[r²SCAN] Fe4HfIr (space group F-43m): interband part of Im ε(ω) at a photon energy of 0.5 eV = 51, interband part of Im ε(ω) at a photon energy of 0.75 eV = 59, interband part of Im ε(ω) at a photon energy of 1 eV = 48, interband part of Im ε(ω) at a photon energy of 1.25 eV = 32, interband part of Im ε(ω) at a photon energy of 1.5 eV = 36, interband part of Im ε(ω) at a photon energy of 2 eV = 28
[r²SCAN] MnPdZn2 (space group Fm-3m): interband part of Im ε(ω) at a photon energy of 0.5 eV = 11, interband part of Im ε(ω) at a photon energy of 0.75 eV = 5.7, interband part of Im ε(ω) at a photon energy of 1 eV = 6.0, interband part of Im ε(ω) at a photon energy of 1.25 eV = 7.8, interband part of Im ε(ω) at a photon energy of 1.5 eV = 11, interband part of Im ε(ω) at a photon energy of 2 eV = 7.9
[r²SCAN] Mg3NiRh2Sn3 (space group P-62m): interband part of Im ε(ω) at a photon energy of 3 eV = 13, interband part of Im ε(ω) at a photon energy of 5 eV = 7.4
[r²SCAN] InSZr3 (space group Cmcm): interband part of Im ε(ω) at a photon energy of 0.5 eV = 48, interband part of Im ε(ω) at a photon energy of 0.75 eV = 36, interband part of Im ε(ω) at a photon energy of 1 eV = 28, interband part of Im ε(ω) at a photon energy of 1.25 eV = 23, interband part of Im ε(ω) at a photon energy of 1.5 eV = 23, interband part of Im ε(ω) at a photon energy of 2 eV = 19